Simulation summary

When cubic BaZrO3 (space group Pm-3m) is calculated with r2SCAN meta-GGA, the ε_∞ is 4.48, the lowest optic-mode frequency ω_opt,min is 104 1/cm, the highest zone-centre vibrational frequency including the LO shift is 691 1/cm, the highest principal index of refraction is 2.12 and the max. principal BEC of Zr is 6.01 e. When it is measured, the electronic permittivity is 4.
We ran r2SCAN meta-GGA on Ba3Al2N4 (space group Pnna) and found that its ε_∞ is 5.96, its lowest optical phonon frequency at Γ is 27 1/cm and its highest zone-centre vibrational frequency including the LO shift is 716 1/cm.
When YBiNb2O8 (space group C2) is calculated with r2SCAN meta-GGA, the ε_∞ is 5.27, the lowest optical phonon frequency at Γ is 88 1/cm, the highest zone-centre vibrational frequency including the LO shift is 821 1/cm and the mean polar phonon frequency is 131 1/cm.
When Cs2CaHfO4 (space group I-4, #82) is calculated with r2SCAN meta-GGA, the ε_∞ is 3.01, the lowest optical phonon frequency at Γ is 49 1/cm and the highest zone-centre vibrational frequency including the LO shift is 752 1/cm.
We ran r2SCAN meta-GGA on CsNaAc2O4 (space group P3m1) and found that its ε_∞ is 3.62, its lowest optical phonon frequency at Γ is 24 1/cm, its highest zone-centre vibrational frequency including the LO shift is 452 1/cm, its mean polar phonon frequency is 122 1/cm and its ε_ionic is 16.7.
When Be2TiO4 (space group I-42d, #122) is calculated with r2SCAN meta-GGA, the ε_∞ is 4.18, the lowest optical phonon frequency at Γ is -185 1/cm and the highest zone-centre vibrational frequency including the LO shift is 982 1/cm.
We ran r2SCAN meta-GGA on MgCN2 (space group R-3m, #166) and found that its ε_∞ is 3.22.
When NaLaTi2O6 (space group R32, #155) is calculated with r2SCAN meta-GGA, the ε_∞ is 5.87, the lowest optic-mode frequency ω_opt,min is -86 1/cm, the highest zone-centre vibrational frequency including the LO shift is 831 1/cm, the highest principal index of refraction is 2.43 and the max. principal BEC of Ti is 7.03 e.
When ScC2O3 (space group P-1) is calculated with r2SCAN meta-GGA, the ε_∞ is 3.56.
We ran r2SCAN meta-GGA on K2Zr3OF12 (space group R-3m, #166) and found that its ε_∞ is 2.49, its lowest optic-mode frequency ω_opt,min is 56 1/cm, its highest zone-centre vibrational frequency including the LO shift is 688 1/cm and its Pekar factor 1/ε_∞ − 1/ε_0 is 0.300.
We ran r2SCAN meta-GGA on Rb2HgF4 (space group Fd-3m) and found that its ε_∞ is 2.16, its lowest optical phonon frequency at Γ is 27 1/cm and its highest zone-centre vibrational frequency including the LO shift is 415 1/cm.
We ran r2SCAN meta-GGA on Rb2PbF4 (space group Pnma, #62) and found that its ε_∞ is 2.47, its lowest optical phonon frequency at Γ is 22 1/cm and its highest zone-centre vibrational frequency including the LO shift is 467 1/cm.
We ran r2SCAN meta-GGA on Li10Sc3TeBr17 (space group P2/m, #10) and found that its ε_∞ is 3.59, its lowest optic-mode frequency ω_opt,min is 12 1/cm, its highest zone-centre vibrational frequency including the LO shift is 366 1/cm, its highest principal index of refraction is 1.93 and its max. principal BEC of Sc is 3.91 e.
We ran r2SCAN meta-GGA on Rb2NaZn3P3 (space group P-62m, #189) and found that its ε_∞ is 7.12, its lowest optic-mode frequency ω_opt,min is 31 1/cm, its highest zone-centre vibrational frequency including the LO shift is 377 1/cm and its frequency ω for in-phase motion of sodium and its periodic copies is 91 1/cm.
When Cs2SrI4 (space group I4/mmm, #139) is calculated with r2SCAN meta-GGA, the ε_∞ is 3.47.
When KGaSe2 (space group C2/c, #15) is calculated with r2SCAN meta-GGA, the ε_∞ is 4.41.